Simulation summary

When Ru is calculated with BEEF-vdW, the electronic density of states near the Fermi level (within about 0.4 eV) is 0.836 states/eV per atom.
We ran GGA-PBEsol on a neutral Te-site vacancy (site 3 of 3) in Cs1 Rb1 Te3 (space group Cc) (30-atom cell) and found that its calculated largest spacing between adjacent energy levels near the Fermi level is 0.503 eV and its calculated energy of the lowest unoccupied state relative to the highest occupied state is 0.503 eV.
We ran GGA-PBEsol on B3 V1 (space group C2/m) and found that its electronic density of states near the Fermi level (within about 0.4 eV) is 0.180 states/eV per atom.
When a neutral Ti-on-Zr antisite (site 1 of 2) in Zr4Ti3N7 (space group P-1) (28-atom cell) is calculated with optB88-vdW, the electronic density of states near the Fermi level (within about 0.4 eV) is 0.409 states/eV per atom.
When F1 Se1 Tl3(1 0 0) (space group P21/m) (15.2 Å film) is calculated with GGA-PBEsol, the γ_surf is 0.20 J/m2.
We ran HSE12 on Mn1 Ni1 O7 V2 (space group C2) (remark: not the ground state) and found that its net magnetic moment μ is 0.64 μB/atom.
We ran MACE-MPA-0 (machine-learned potential) on Ta6OsRu (space group C2/m) and found that its atomic volume is 17.0 Å^3/atom.
We ran SCAN on a neutral Sc-on-Y antisite in YScNb2Ge2 (space group P4mm) (24-atom cell, from the pure elements) (remark: doubtful: it includes the strain energy of another functional's geometry) and found that its E_f is 0.09 eV.
We ran HISS on Ca1 La4 Te5(1 1 0) (space group I4/mmm) (12.7 Å film) and found that its calculated energy band gap is 0.00 eV.
When the (110) surface of CaPtZn3 (space group Cmcm) (10.3 Å film) is calculated with HSE06 (remark: doubtful: it includes the strain energy of another functional's geometry), the γ_surf is 0.95 J/m2.
When the (101) surface of NbPd2Al3 (space group P4/mmm) (14.1 Å film) is calculated with WC, the electronic density of states near the Fermi level (within about 0.2 eV) is 0.412 states/eV per atom.
We ran SOGGA11 on neutral H in an interstitial position in As3 Ca2 Mn1 Ni4 (space group P-4m2) (30-atom cell) (remark: not the ground state) and found that its electronic density of states near the Fermi level (within about 0.4 eV) is 0.687 states/eV per atom, its near-EF spin polarization is 5.31 %, its net μ_spin per cell is 10.71 Bohr magnetons and its max. atomic spin moment ms is 3.365 Bohr magnetons.